Computed values

Ta3Al (P4/mmm, tetragonal) (using the V3Al cell parameters) was studied in PBEsol, where its B0 equals 422 GPa. Cr4ZnGa (P4/nmm, tetragonal) was studied in r2SCAN (remark: not the ground state; doubtful: the cells may be in different spin or electronic states, so their differences needn't come from the stated change), where its B0 equals 139 GPa. Within SevenNet-0 (machine-learned potential), TiGaBr6 (R-3, rhombohedral) is found to have a B0 of 15 GPa. Hf4MgGaN2 (P-6m2, hexagonal) was studied in PET-OMat-S (machine-learned potential), where its B0 equals 124 GPa. Within PET-OMAD-S (machine-learned potential), Zr6GaSi (P-6m2, hexagonal) is found to have a B0 of 108 GPa. Within vdW-DF, Hg2ZnSeTe2 (P3m1, trigonal) is found to have a B0 of 37 GPa. Ca2Pb4Se3S3 (P2/m, monoclinic) was studied in PBEsol, where its B0 equals 56 GPa. Zr4InGa (C2/m, monoclinic) was studied in SevenNet-0 (machine-learned potential) (remark: doubtful: it relaxed to a cell whose proportions differ from the given one's by over 8%), where its B0 equals 108 GPa. CuTlSe2 (P-4m2) was studied in MACE-MPA-0 (machine-learned potential), where its B0 equals 42 GPa. CoNi12Ag3 (P4/mmm, tetragonal) was studied in PET-OMat-S (machine-learned potential), where its B0 equals 174 GPa. Within Stillinger-Weber (force field), Cd2Zn6S5Te3 (P3m1, trigonal) is found to have a B0 of 90 GPa. GaAlBSb3 (Cm, monoclinic) was studied in PBEsol, where its B0 equals 64 GPa. BaRh3Sn2 (P6/mmm, hexagonal) was studied in SevenNet-0 (machine-learned potential), where its B0 equals 93 GPa. platinum(IV) sulfide (P6_3mc, hexagonal) was studied in LDA, where its B0 equals 68 GPa. InSbS (C2/m, monoclinic) was studied in rev-vdW-DF2, where its B0 equals 18 GPa. MnHg3Se4 (P-43m) was studied in PBEsol, where its B0 equals 53 GPa. Within PBEsol, CrRu3 (Pm-3m, cubic) is found to have a B0 of 325 GPa. Co3Pd2Pt3 (P3m1) was studied in EAM (force field), where its B0 equals 220 GPa. Within PBEsol, LiNbO3-type zinc tin trioxide (R3c, rhombohedral) is found to have a B0 of 183 GPa. Within PET-OMat-S (machine-learned potential), GaAl4As4Sb (I-4m2, tetragonal) is found to have a B0 of 61 GPa. RbAgC2 (P4/mmm, tetragonal) was studied in PET-MAD-S 1.6+D3(BJ) (machine-learned potential), where its B0 equals 32 GPa. Within PBEsol, CuFe2Se4 (C2/m, monoclinic) is found to have a B0 of 91 GPa. L12 YPd3 (Pm-3m) was studied in PBEsol, where its B0 equals 147 GPa. Within HSE06, KHI2 (R-3m, rhombohedral) is found to have a B0 of 7 GPa.